r²SCAN run on Hf4CuZn3 intermetallic in P4/mmm, No. 123 finished: mean Bader charge on hafnium atoms = 1.13 e, mean Bader charge on copper atoms = -1.25 e, mean Bader charge on zinc atoms = -1.09 e
r²SCAN run on V2Pd8Ag in C2/m finished: mean Bader charge on vanadium atoms = 1.24 e, mean Bader charge on palladium atoms = -0.32 e, mean Bader charge on silver atoms = 0.11 e
r²SCAN run on LiHgPd2F8 (lithium mercury palladium fluoride) in C2/m, No. 12 finished: mean Bader charge on lithium atoms = 0.93 e, mean Bader charge on mercury atoms = 1.37 e, mean Bader charge on palladium atoms = 1.42 e, mean Bader charge on fluorine atoms = -0.64 e
r2SCAN+U+rVV10 run on CoBr2·2H2O in C2/m, No. 12 finished: mean Bader charge on cobalt atoms = 1.30 e, mean Bader charge on oxygen atoms = -1.24 e, mean Bader charge on hydrogen atoms = 0.62 e, mean Bader charge on bromine atoms = -0.64 e